Simulation summary

* α-cristobalite SiO<sub>2</sub>(101) surface with 4.9 single silanol groups per nm², band of the skeletal bend at CH bonded to two C and Hf (the lower in wavenumber of 2 such; 4 modes per cell) at the reacting site after the step O-H* + HfCp2Me2 → O-Hf(C5H5)2Me* + CH4, 1.6 nm² cell: rev-vdW-DF2 (remark: not checked against measurements; the product may have lower forms) IR intensity per cell with the field normal to the surface 0.8 km/mol